Calculated properties

Sc5Se4S (010) surface [Immm], t_film = 8.0 Å; HSE06; density of states within about 0.2 eV of the Fermi level: 0.435 states/eV per atom
Ni2AgIn2, thin (0001)-oriented layer, thickness: approx. 10 Å, indexing: ordered cell; LDA; density of states within about 0.2 eV of the Fermi level: 0.601 states/eV per atom